| crystal | system | functional | remark | result |
|---|---|---|---|---|
| isolated surface vacancy on fcc-Al(331) | ideal cut | r²SCAN | not checked against measurements | Vineyard hopping prefactor ν, [-110] direction 15 THz; unstable-mode frequency at the saddle point, [-110] hop (magnitude) 2.6 THz |
| La_ad on Si-terminated LaSi2(112) (ThSi2 prototype) | ideal cut, lowest-energy termination | r²SCAN | not checked against measurements; a lower path may exist; uses lower magnetic states in which it wasn't relaxed; this ideal face wouldn't be stable in equilibrium | Vineyard hopping prefactor ν, [-110] direction 30 THz; unstable-mode frequency at the saddle point, [-110] hop (magnitude) 1.0 THz |
| copper vacancy at the aluminum/copper-terminated (20-1) face of CuAl in the C2/m structure | ideal cut, cell with β = 125° | r²SCAN | not checked against measurements; a lower path may exist; a lower form of the defect may exist; another, rearranged cut of this plane is lower; this ideal face wouldn't be stable in equilibrium | Vineyard hopping prefactor ν, [0-10] direction 30 THz; unstable-mode frequency at the saddle point, [0-10] hop (magnitude) 1.7 THz |
| the Si adatom on Si-terminated C49 TiSi2(010) | ideal cut, lowest-energy termination | r²SCAN | not checked against measurements; this ideal face wouldn't be stable in equilibrium | Vineyard hopping prefactor ν, [100] direction 0.60 THz; unstable-mode frequency at the saddle point, [100] hop (magnitude) 2.6 THz |
| Si vacancy defect on the CuAl2-type Ta2Si(110) surface terminated by both Si and Ta atoms | ideal cut, lowest-energy termination | r²SCAN | not checked against measurements; its lowest form is Ta vacancy plus Ta on Si's site; this ideal face wouldn't be stable in equilibrium | attempt frequency ν0 (Vineyard) across [001] 110 THz; TS imaginary frequency, magnitude, across [001] 3.2 THz |
| surface Si vacancy on Ni/Si-terminated NiSi(010) (MnP structure) | ideal cut | r²SCAN | not checked against measurements; its lowest form is 2 × Si vacancy plus Si on Ni's site plus Ni adatom; a lower form of the defect may exist; this ideal face wouldn't be stable in equilibrium | Vineyard hopping prefactor ν, [100] direction 100 THz; unstable-mode frequency at the saddle point, [100] hop (magnitude) 2.6 THz |
| the La adatom on La-terminated C15 Al2La(331) | ideal cut, lowest-energy termination | r²SCAN | not checked against measurements; its lowest form is La on Al's site plus Al adatom; a lower path may exist; uses lower magnetic states in which it wasn't relaxed; this ideal face wouldn't be stable in equilibrium | attempt frequency ν0 (Vineyard) across [-110] 12 THz; TS imaginary frequency, magnitude, across [-110] 1.4 THz |
| Si(ads) on the MnP-type RhSi(101) surface (Rh/Si termination) | top atoms shifted to the lowest form found in the cut's own cell | r²SCAN | not checked against measurements | Vineyard hopping prefactor ν, [010] direction 10 THz; unstable-mode frequency at the saddle point, [010] hop (magnitude) 0.3 THz |
| gold vacancy at the aluminum/gold-terminated (10-1) face of AuAl in the P21/m structure | ideal cut, lowest-energy termination, cell with β = 92° | r²SCAN | not checked against measurements; a lower path may exist; this ideal face wouldn't be stable in equilibrium | attempt frequency ν0 (Vineyard) across [010] 19 THz; TS imaginary frequency, magnitude, across [010] 1.0 THz |
| Si vacancy on Ni-terminated δ-Ni2Si(100) | ideal cut, lowest-energy termination | r²SCAN | not checked against measurements; its lowest form is Ni vacancy plus Ni on Si's site; a lower path may exist; uses lower magnetic states in which it wasn't relaxed | attempt frequency ν0 (Vineyard) across [010] 420 THz; TS imaginary frequency, magnitude, across [010] 3.2 THz |
| Si(ads) on the CrB-type LuSi(001) surface (Lu/Si termination) | ideal cut | r²SCAN | not checked against measurements; this ideal face wouldn't be stable in equilibrium | attempt frequency ν0 (Vineyard) across [100] 12 THz; TS imaginary frequency, magnitude, across [100] 3.4 THz |
| Si vacancy on the Si-terminated (011) surface of MnP-type IrSi | ideal cut, lowest-energy termination | r²SCAN | not checked against measurements; the perfect crystal would probably distort at 0 K; the crystal distorts easily, so it may depend on the cell | attempt frequency ν0 (Vineyard) across [100] 4.6 THz; TS imaginary frequency, magnitude, across [100] 2.5 THz |
| Si_ad on Ca-terminated CaSi(010) (CrB prototype) | ideal cut, lowest-energy termination | r²SCAN | not checked against measurements; uses lower magnetic states in which it wasn't relaxed | attempt frequency ν0 (Vineyard) across [001] 1.9 THz; TS imaginary frequency, magnitude, across [001] 1.7 THz |
| the Pt adatom on Al/Pt-terminated fluorite PtAl2(110) | ideal cut | r²SCAN | not checked against measurements; this ideal face wouldn't be stable in equilibrium | Vineyard hopping prefactor ν, [-110] direction 100 THz; unstable-mode frequency at the saddle point, [-110] hop (magnitude) 2.2 THz |
| the Os vacancy on Os/Si-terminated CsCl-type OsSi(110) | ideal cut | r²SCAN | not checked against measurements; uses lower magnetic states in which it wasn't relaxed; this ideal face wouldn't be stable in equilibrium | attempt frequency ν0 (Vineyard) across [001] 19 THz; TS imaginary frequency, magnitude, across [001] 2.2 THz |
| surface Ni vacancy on Al/Ni-terminated NiAl(211) (CsCl structure) | ideal cut | r²SCAN | not checked against measurements; a lower path may exist | attempt frequency ν0 (Vineyard) across [01-1] 150 THz; TS imaginary frequency, magnitude, across [01-1] 2.7 THz |
| the Si vacancy on Hf/Si-terminated FeB-type HfSi(001) | ideal cut, lowest-energy termination | r²SCAN | not checked against measurements; uses lower magnetic states in which it wasn't relaxed; this ideal face wouldn't be stable in equilibrium | Vineyard hopping prefactor ν, [010] direction 100 THz; unstable-mode frequency at the saddle point, [010] hop (magnitude) 3.6 THz |